{"compound": "AlVO4", "space_group": "Cmcm", "system": "(110) surface, 9.1 Å film", "method": "PET-OMat-S (machine-learned potential)", "surface energy σ [J/m2]": 1.26}
{"compound": "(1 0 0) InRh2U2 surface", "space_group": "P4/mbm", "system": "film thickness 7.5 Å", "method": "MACE-MPA-0 (machine-learned potential)", "surface energy σ [J/m2]": 1.48}
{"compound": "ZrHf3S5Te3", "space_group": "Pm", "system": "Bi_Te (next to 2 Hf and 1 Zr), sublattice concentration 1/6", "method": "vdW-DF2", "remark": "doubtful: it includes the strain energy of another functional's geometry", "substitution energy E_sub [eV]": 1.46}
{"compound": "BiSb2GaSe6", "system": "Cd_Ga in a sheet, sublattice concentration 1/4", "method": "SOGGA", "remark": "doubtful", "work function [eV]": 5.40}
{"compound": "(1 1 0) Mo5Ta4 surface", "space_group": "I4/mmm", "system": "film thickness 13.6 Å", "method": "r2SCAN", "nearest-neighbor distance averaged over all atoms [angstrom]": 2.711, "separation of the film's two opposite outermost atomic planes [angstrom]": 11.20, "minimum distance between any two atoms [angstrom]": 2.673}
{"compound": "(1 0 0) TaTiScO6 surface", "space_group": "P4_2nm", "system": "film thickness 4.7 Å", "method": "PBEsol+DMFT", "largest local d moment surviving at long times in the paramagnet [μB]": 0.032, "maximum instantaneous local moment of a d shell [μB]": 1.190}
{"compound": "Cu2ZnSnS4", "space_group": "I-4", "system": "Zr substituting for Cu (site 1 of 2), 1 in 8", "method": "PBEsol", "substitution energy E_sub [eV]": -0.16}
{"compound": "TiKS2", "space_group": "R3m", "system": "neutral Va_Ti, 28 atoms per supercell", "method": "r2SCAN", "electronic DOS in a window of about ±0.4 eV centered on the Fermi energy [states/eV per atom]": 0.398}
{"compound": "titanite-type CaGe2O5", "space_group": "C2/c", "method": "HSE06", "theoretical widest gap in the density of states around EF [eV]": 4.646, "theoretical E_LUMO − E_HOMO [eV]": 4.646}
{"compound": "Cu2ZnSnSe4", "space_group": "I-42m", "system": "Rh substituting for Cu, 10% Rh", "method": "r2SCAN", "lattice parameter a [angstrom]": 5.682, "c lattice constant [angstrom]": 11.53, "⟨d⟩ from the doped site to its 4 NNs [angstrom]": 2.465, "volumetric strain based on volume per atom [%]": 0.680}
{"compound": "Mn3Re3Cd2Ge4", "space_group": "Cmmm", "method": "HSE06", "electronic DOS in a window of about ±0.4 eV centered on the Fermi energy [states/eV per atom]": 0.414, "spin polarization ratio near the Fermi energy [%]": -39.51, "maximum site-projected spin moment [μB]": 3.974}
{"compound": "BiGaIn6", "space_group": "P4/mmm", "method": "r2SCAN", "reflectance (589 nm) [%]": 85.54, "real refractive index (589 nm)": 1.536, "k at 589 nm": 6.005, "real refractive index (193 nm)": 0.152, "k at 193 nm": 1.968}
{"compound": "Cd2Mg2KAs3", "space_group": "R-3m", "method": "HSE06", "theoretical band gap Eg [eV]": 0.81}
{"compound": "YSc2Te4", "system": "(001) film, about 13 Å thick (on the ordered crystal's own axes), with S for the outermost Te", "method": "r2SCAN", "electronic DOS in a window of about ±0.2 eV centered on the Fermi energy [states/eV per atom]": 0.585}
{"compound": "Bi3Ga4Sb", "space_group": "P-43m", "method": "r2SCAN", "formation energy from the elements [eV atom⁻¹]": -0.07}
{"compound": "BiBaLi", "space_group": "P6_3/mmc", "system": "neutral Va_Li, 24 atoms per supercell", "method": "PBEsol", "mean outward NN displacement Δr around the defect [angstrom]": 0.050, "greatest distance moved by any host atom [angstrom]": 0.095}
{"compound": "(11-20) Ni2LaMgP2 surface", "space_group": "P-3m1", "system": "film thickness 7.9 Å", "method": "PBEsol", "work function [eV]": 3.74}
{"compound": "La5Ir2Zn5", "system": "(100) film, about 12 Å thick (on the ordered crystal's own axes), with Sm for the outermost La", "method": "PBEsol", "theoretical band gap Eg [eV]": 0.00}
{"compound": "CuIn2Bi2", "space_group": "C2/c", "method": "r2SCAN", "lattice parameter a [angstrom]": 6.453, "b-axis lattice constant [angstrom]": 12.32, "c lattice constant [angstrom]": 6.428}
{"compound": "(1 0 0) Ag4Mg2Sr surface", "space_group": "I4/mmm", "system": "film thickness 7.2 Å", "method": "BLYP", "work function [eV]": 3.67}
{"compound": "Sn2Cd2K3Rb", "space_group": "Pm", "system": "neutral Cu_i, 32 atoms per supercell", "method": "r2SCAN+rVV10", "theoretical E_LUMO − E_HOMO [eV]": 0.000}
{"compound": "TiRh2Sn", "space_group": "Immm", "method": "PBEsol", "compression modulus [GPa]": 207}
{"compound": "As1 Cl6 K2 Tl1", "space_group": "No. 146", "system": "Rb-for-K substitution (site 1 of 2), substituted fraction x = 1/6", "method": "mBJ", "theoretical widest gap in the density of states around EF [eV]": 2.764, "theoretical E_LUMO − E_HOMO [eV]": 2.764}
{"compound": "Ir5La2B4", "space_group": "Fmmm", "system": "Co_Ir (site 2 of 3), sublattice concentration 1/15", "method": "MACE-MPA-0 (machine-learned potential)", "substitution energy E_sub [eV]": 0.65}
{"compound": "Sc4N2Se3", "space_group": "C2/m", "system": "As substituting for N, 1 in 6", "method": "SevenNet-0 (machine-learned potential)", "substitution energy E_sub [eV]": 2.00}
{"compound": "Cu3Au-type Pt3Ti", "system": "Ge_Pt, sublattice concentration 1/24", "method": "HSE03", "electronic DOS in a window of about ±0.4 eV centered on the Fermi energy [states/eV per atom]": 0.669}
{"compound": "InBi2Te4", "space_group": "R-3m", "system": "neutral Te vacancy (3-fold site), 28-atom cell", "method": "LDA", "electronic DOS in a window of about ±0.4 eV centered on the Fermi energy [states/eV per atom]": 0.334}
{"compound": "Ni6PtPdCo2Fe6", "space_group": "Fmm2", "method": "PET-OMat-S (machine-learned potential)", "isotropic shear modulus μ (Hill approximation) [GPa]": 75.91, "modulus of elasticity (Hill average) [GPa]": 186.8, "highest phonon frequency at q = 0 for the cell used in the calculation [cm⁻¹]": 275.1, "ΔH_mix relative to Fe3CoPtNi3 (Pmm2) and Fe3CoPdNi3 (Pmm2) [meV per atom]": -1.446, "VRH Poisson's ratio": 0.230, "speed of sound (longitudinal, polycrystalline) [km s⁻¹]": 4.718}
{"compound": "Al5CuNi2", "space_group": "R3m", "system": "neutral Va_Al (site 2 of 5), relative to the pure elements, supercell of 32 atoms", "method": "BEEF-vdW", "remark": "doubtful: it includes the strain energy of another functional's geometry", "formation enthalpy [eV]": 0.80}
{"compound": "(1 1 0) InCuAgSc surface", "space_group": "F-43m", "system": "film thickness 13.8 Å", "method": "PET-MAD-S 1.6 (machine-learned potential)", "surface energy σ [J/m2]": 1.22}
{"compound": "Sn2NbS6", "space_group": "R-3", "method": "rVV10", "electronic DOS in a window of about ±0.2 eV centered on the Fermi energy [states/eV per atom]": 0.309, "isotropic shear modulus μ (Hill approximation) [GPa]": 19.65, "modulus of elasticity (Hill average) [GPa]": 50.01, "elastic stiffness c11 [GPa]": 111.2, "elastic stiffness c12 [GPa]": 33.88, "elastic stiffness c13 [GPa]": 17.74}
{"compound": "Ni4Zr3Sb2As2", "space_group": "Fmm2", "system": "neutral Ni_Zr (10-fold site), relative to the pure elements, supercell of 33 atoms", "method": "HSE06", "remark": "doubtful: it includes the strain energy of another functional's geometry", "formation enthalpy [eV]": 3.79}